1. amorphous InGaZnO4 (cooled at 270 K/ps), O atom (bonded to 2 In, 1 Ga and 1 Zn; 3.41 Å from the defect) at interstitial H (charge +1; as a hydroxyl; nearest metals In at 2.4 Å, In at 2.6 Å, Zn at 2.8 Å, Zn at 2.8 Å and Ga at 2.8 Å): HSE06 on r2SCAN geometries (remark: such values missed their lab check; a learned potential made the glass) quadrupole coupling C_Q of ¹⁷O 3.21 MHz